First-principles data

Task: estimate the DFT (PBEsol) result for Ir1 Ti8 (I4/mmm, No. 139).
Answer: E_f -0.2 eV atom⁻¹